- titanium molybdenum silicide TiMoSi2 (space group P-6m2), (010)-oriented surface, 4.4 Å film: PET-OMat-S (machine-learned potential) surface formation energy 1.91 J/m^2
- ordered Mg0.5Zn0.5O (space group P3m1), (11-20)-oriented surface, 9.8 Å film: LDA+U (remark: doubtful: it includes the strain energy of another functional's geometry) surface formation energy 1.41 J/m^2
- NbWGe2Si2 (space group Amm2), (010) surface, 4.7 Å film: MACE-MPA-0 (machine-learned potential) surface formation energy 1.45 J/m^2
- Ti-Mo-Al compound TiMoAl6 (space group C2/m), (010)-oriented surface, 7.6 Å film: EAM (force field) surface formation energy 1.09 J/m^2
- Sc3In (space group Pm-3m), (111) surface, 10.3 Å film: DFT-LDA (remark: doubtful: it includes the strain energy of another functional's geometry) surface formation energy 1.38 J/m^2
- NiAs-type CrSb (space group P63/mmc), (11-20) surface, 3.9 Å film: GGA-PBEsol surface formation energy 1.01 J/m^2
- NiPdGeSi (space group Pmn2_1), (100)-oriented surface, 6.9 Å film: GGA-PBE (remark: doubtful: it includes the strain energy of another functional's geometry) surface formation energy 1.38 J/m^2
- Sc4AlN5 (space group C2/m), (100) surface, 18.0 Å film: PET-OMAD-S (machine-learned potential) surface formation energy 3.42 J/m^2
- AsP (space group R3m), (11-20)-oriented surface, 12.7 Å film: revTPSS (remark: doubtful: it includes the strain energy of another functional's geometry) surface formation energy 0.54 J/m^2
- ordered ZnS0.5Se0.5 (space group P6_3mc), (10-10)-oriented surface, 10.3 Å film: GGA-PBE surface formation energy 0.40 J/m^2
- Ni-Cu-In compound NiCuIn (space group P3m1), (11-20)-oriented surface, 8.4 Å film: GGA-PBE (remark: doubtful: it includes the strain energy of another functional's geometry) surface formation energy 1.01 J/m^2
- ordered Mg0.5Hg0.5S (space group R3m), (11-20)-oriented surface, 6.1 Å film: PBEsol+D3(BJ) surface formation energy 0.74 J/m^2
- CuIn4 (space group Ccce), (110) surface, 8.2 Å film: PET-OMAD-S (machine-learned potential) surface formation energy 0.62 J/m^2
- Na2CdSnSe4 (space group C2/m), (010) surface, 9.9 Å film: GGA-PBEsol surface formation energy 0.39 J/m^2
- Al2B3P5 (space group Cm), (010)-oriented surface, 6.8 Å film: PBE+D3 (remark: doubtful: it includes the strain energy of another functional's geometry) surface formation energy 1.20 J/m^2
- zinc-blende niobium nitride, (110)-oriented surface, 6.7 Å film: GGA-PBE surface formation energy 0.66 J/m^2
- iron palladium (space group R-3m), (11-20)-oriented surface, 6.7 Å film: EAM (force field) surface formation energy 1.82 J/m^2
- titanium vanadium oxide TiVO4 (space group Cmmm), (010)-oriented surface, 9.8 Å film: MACE-MPA-0 (machine-learned potential) surface formation energy 0.42 J/m^2
- 2H-silver cobalt oxide, (11-20)-oriented surface, 7.2 Å film: GGA-PBE surface formation energy 1.29 J/m^2
- Sr-122 (space group I4/mmm), (100)-oriented surface, 4.0 Å film: GGA-PBE (remark: doubtful) surface formation energy 1.08 J/m^2
- scandium vanadium nitride Sc2VN3 (space group P-3m1), (10-10)-oriented surface, 5.3 Å film: PET-MAD-S 1.6 (machine-learned potential) surface formation energy 2.63 J/m^2
- ordered W0.5Mo0.5 (space group Imma), (010)-oriented surface, 4.4 Å film: PET-OMat-S (machine-learned potential) surface formation energy 2.85 J/m^2
- titanium niobium germanide TiNbGe2 (space group Cmmm), (010)-oriented surface, 7.0 Å film: GGA-PBEsol surface formation energy 1.32 J/m^2
- Ir-Co compound IrCo2 (space group Immm), (100)-oriented surface, 5.1 Å film: SevenNet-l3i5 (machine-learned potential) surface formation energy 3.06 J/m^2
- hexagonal cesium cadmium bromide, (10-10)-oriented surface, 13.2 Å film: RPBE (remark: doubtful: it includes the strain energy of another functional's geometry) surface formation energy 0.07 J/m^2
- hcp silver (space group P6_3/mmc), (10-10)-oriented surface, 4.9 Å film: revPBE (remark: doubtful: it includes the strain energy of another functional's geometry) surface formation energy 0.58 J/m^2; vs expt.: Ag (phase not stated): mean surface energy 1.12 J/m² (at melting point)
- wurtzite AlP (space group P63mc), (11-20) surface, 11.7 Å film: SevenNet-l3i5 (machine-learned potential) surface formation energy 0.82 J/m^2
- AuNiSn (space group I4/mmm), (001) surface, 6.3 Å film: r²SCAN surface formation energy 0.69 J/m^2
- ordered Hf0.5Ti0.5Si (space group P2_1/m), (010)-oriented surface, 3.7 Å film: PET-OMAD-S (machine-learned potential) surface formation energy 2.10 J/m^2
- Cd4S3Se (space group Cm), (010) surface, 4.2 Å film: GGA-PBE surface formation energy 0.24 J/m^2
- PbSiC2 (space group P3m1), (11-20)-oriented surface, 6.8 Å film: PW91 surface formation energy 1.08 J/m^2
- face-centered cubic copper, (110)-oriented surface, 5.0 Å film: MEAM (force field) surface formation energy 1.38 J/m^2; vs expt.: Cu (Fm-3m): mean surface energy 1.725 J/m² (crystal-vapor)